Computed values

Formula & System & Functional & Br 4p share of the extra electron's orbital in the fragmented anion [%] & Root-mean-square radius of the extra electron's orbital in the fragmented anion [Å] \\
\hline
gaseous CH3Br & name: bromomethane & ωB97M-V//ωB97X-D3(BJ) & 98 & 1.4 \\